We ran TASK on a regular Ge-Ge bond with added 2 H near the interface of GeO2 on Ge(001) (1.1 Å into the Ge from interface 1) (remark: one site in one model; one charge is only metastable; the passivant doesn't stay bonded at the defect; its depth differs with its charge; the same calculation in HSE06 missed its lab check) and found that its (+2/0) charge transition level above the Ge VBM is -0.36 eV and its (+1/0) charge transition level above the Ge VBM is -0.97 eV. When a Ge vacancy near the interface of SiO2 on Ge(001) (3.4 Å into the Ge from interface 1, at a site bonded to 4 Ge) is calculated with TASK (remark: one site in one model; not converged with the cell's size; the same calculation in HSE06 missed its lab check), the (-1/-2) charge transition level above the Ge VBM is 0.18 eV.